Simulation summary

| Compound | System | Functional | Remark | Isotropic ²⁹Si hyperfine coupling a [MHz] | Axial ²⁹Si hyperfine coupling b (A∥ = a + 2b) [MHz] |
|---|---|---|---|---|---|
| elemental silicon | Pd_Si, charge -1, spin 1/2, about C1 symmetry, nucleus: Si with 4 Si at 2.34 to 2.36 Å, 3.85 Å from the atom with the most spin | DD-PBE0 on HSE06 geometries | not the lowest state that a search found; the ground state is unsure; rough, as it's sensitive to the k-mesh; the isotropic part lacks core polarization | -24.1 | -3.22 |
| 4H-carborundum | Mn_Si, 4H polytype, charge -1, spin 2, on the quasi-cubic site of Si, about Cs symmetry, nucleus: Si with 4 C at 1.87 to 1.90 Å, 3.05 Å from the atom with the most spin | HSE06 | the isotropic part lacks core polarization | -5.85 | -0.79 |